Task: estimate the DFT-PBEsol result for interstitial B at the Σ7 (321)[-111] symmetric tilt grain boundary in CsCl-type RuAl (1.0 solute atoms per nm²) (remark: not checked against measurements).
Answer: segregation energy from the same sort of site in bulk RuAl (negative if bound) (most stable site) -1.49 eV